Simulation summary

Q: What does PET-OMAD-S (machine-learned potential) give for orthorhombic ordered Mg$_{0.5}$Zn$_{0.5}$O in Pmn2$_{1}$, orthorhombic (ε$_{biax}$ = +2% in the (001) plane, all other strains zero)?
A: The energy difference ΔE with respect to the unstrained lattice is 8.647 meV per atom and the average in-plane normal stress (+ tensile, − compressive) is 5.585 GPa.

Q: What does PET-OMat-S (machine-learned potential) give for monoclinic Co$_{4}$B$_{3}$ in C2/c, monoclinic (-0.5% axial strain in the [100] direction)?
A: The energy difference ΔE with respect to the unstrained lattice is 0.227 meV per atom and the longitudinal stress in uniaxial tension (+) or compression (−) is -1.771 GPa.

Q: What does PW91 give for trigonal PbSiC$_{2}$ in P3m1, trigonal (biaxially strained by -1% in the (10$\bar{1}$0) plane)?
A: The energy difference ΔE with respect to the unstrained lattice is 2.907 meV per atom and the average in-plane normal stress (+ tensile, − compressive) is -3.229 GPa.

Task: estimate the GGA-PBE result for orthorhombic ordered Sn$_{0.5}$Ge$_{0.5}$O$_{2}$ in Cmmm, orthorhombic (ε$_{biax}$ = +2% in the (001) plane, all other strains zero).
Answer: energy difference ΔE with respect to the unstrained lattice 9.196 meV per atom and average in-plane normal stress (+ tensile, − compressive) 6.664 GPa

Task: estimate the RPBE result for zinc-blende GaAs in F-43m (-3% uniaxial strain along [001]).
Answer: energy difference ΔE with respect to the unstrained lattice 4.919 meV per atom and longitudinal stress in uniaxial tension (+) or compression (−) -2.074 GPa

Task: estimate the GGA-PBE result for monoclinic Ni$_{7}$PtSi$_{8}$ in Cm, monoclinic (+3% axial strain in the [010] direction) (remark: doubtful).
Answer: energy difference ΔE with respect to the unstrained lattice 3.677 meV per atom

Q: What does SevenNet-0 (machine-learned potential) give for hexagonal Ni$_{3}$Mn$_{3}$AsP$_{2}$ in P$\bar{6}$, hexagonal (biaxially strained by +2.4% in the (0001) plane)?
A: The energy difference ΔE with respect to the unstrained lattice is 8.954 meV per atom and the average in-plane normal stress (+ tensile, − compressive) is 4.656 GPa.

Q: What does SevenNet-0+D3(BJ) (machine-learned potential) give for trigonal ordered GaTe$_{0.25}$Se$_{0.75}$ in P3m1, trigonal (+0.5% axial strain in the [0001] direction)?
A: The energy difference ΔE with respect to the unstrained lattice is 0.073 meV per atom and the longitudinal stress in uniaxial tension (+) or compression (−) is 0.164 GPa.

Task: estimate the SevenNet-l3i5 (machine-learned potential) result for MAX-phase Ti$_{2}$CGe (+2% axial strain in the [0001] direction).
Answer: energy difference ΔE with respect to the unstrained lattice 2.623 meV per atom and longitudinal stress in uniaxial tension (+) or compression (−) 3.133 GPa

Task: estimate the LDA result for CaMgH4 in P21/m (-1.5% biaxial strain in the (010) plane) (remark: doubtful: it relaxed to a cell whose proportions differ from the given one's by over 8%).
Answer: energy difference ΔE with respect to the unstrained lattice 1.421 meV per atom and average in-plane normal stress (+ tensile, − compressive) -1.582 GPa

Q: What does PET-OMat-S+D3(BJ) (machine-learned potential) give for BaLaBiCl8 in C2 (-1% uniaxial strain along [010])?
A: The energy difference ΔE with respect to the unstrained lattice is 0.546 meV per atom and the longitudinal stress in uniaxial tension (+) or compression (−) is -0.681 GPa.

Task: estimate the CHGNet 0.3.0+D3(BJ) (machine-learned potential) result for trigonal SnZrSSe$_{3}$ in P3m1, trigonal (biaxially strained by +1% in the (0001) plane).
Answer: energy difference ΔE with respect to the unstrained lattice 0.763 meV per atom and average in-plane normal stress (+ tensile, − compressive) 0.536 GPa